First-principles data

We ran HSE on a Ge dangling bond (backed by two Si and one Ge) near the interface of SiO2 on relaxed Si0.25Ge0.75(001) (0.9 Å into the Si0.25Ge0.75 from interface 1, total charge +1, reaction: Ge-H + H on an anion → bare Ge + H2) (remark: one path at one site in one model; this method missed its lab check) and found that its transition state (TS) energy with the zero set at the non-interacting neutral dangling bond, gas-phase H2 and Si0.25Ge0.75 valence-band-edge hole is 0.85 eV and its energy of the reaction end point, taking the isolated charge-neutral dangling bond plus H2(g) plus a hole at the Si0.25Ge0.75 VBM as zero is 0.38 eV.